| Compound | Space group | Method | Remark | Transverse wave speed cT in a polycrystalline solid [km s⁻¹] | Debye temperature ΘD from the average sound velocity [K] |
|---|---|---|---|---|---|
| ordered Zr0.5Hf0.25Ti0.25GeSi | C2 | PET-OMat-S (machine-learned potential) | - | 3.511 | 450.6 |
| Fe6AlInC2 | Fm-3m | DFT (PBEsol) | doubtful | 3.729 | 564.3 |
| Na2SbPN4 | I-4 | PET-MAD-S 1.6 (machine-learned potential) | - | 3.607 | 506.8 |
| Cd4STeSe2 | Pm | PET-OMat-S+D3(BJ) (machine-learned potential) | - | 1.601 | 174.5 |
| MgCd2Ag3 | P-3m1 | PET-MAD-S 1.6 (machine-learned potential) | - | 1.469 | 186.9 |
| Ca4SnPbO8 | P2/m | DFT (PBE) | - | 3.280 | 453.2 |
| Co4NiCu | Cm | EAM (force field) | - | 2.754 | 410.6 |
| Cs2Rb3KBr6 | Cmmm | r2SCAN meta-GGA | - | 1.537 | 153.4 |
| AgPtAu | C2/c | PET-OMat-S (machine-learned potential) | - | 1.447 | 189.5 |
| IrRuSe4 | P2_1/c | MACE-MPA-0 (machine-learned potential) | - | 3.330 | 417.4 |
| ordered Al0.25In0.75As | P-43m | DFT (PBEsol) | - | 2.373 | 263.5 |
| ordered Sc0.6In0.2Al0.2N | Cm | DFT (PBEsol) | - | 5.171 | 768.6 |
| SrPbNb2O6 | Fm-3m | DFT (PBEsol) | - | 2.841 | 404.3 |
| ordered Cs1.5K0.5PdCl4 | Fmmm | PET-OMAD-S (machine-learned potential) | - | 1.476 | 150.4 |
| W2TaMo | Ama2 | EAM (force field) | - | 2.783 | 362.2 |
| ordered Zn0.5Cd0.25Hg0.25S | P-42m | MACE-MPA-0 (machine-learned potential) | - | 2.112 | 247.1 |
| Al4TaNb3O16 | Immm | MACE-MPA-0 (machine-learned potential) | - | 4.388 | 661.0 |
| Mg2CdZn3O6 | R3 | DFT (PBEsol) | - | 2.705 | 391.7 |
| K3ZnHg2Sb3 | R32 | PET-OMat-S (machine-learned potential) | - | 1.595 | 160.5 |
| SrCaAu4O8 | I-4 | MACE-MPA-0 (machine-learned potential) | - | 2.121 | 292.1 |
| HfSnSi2O8 | I-4m2 | MACE-MPA-0+D3(BJ) (machine-learned potential) | - | 3.934 | 592.0 |
| Lu2Co5RuB4 | Cmmm | MACE-MPA-0 (machine-learned potential) | - | 3.269 | 485.7 |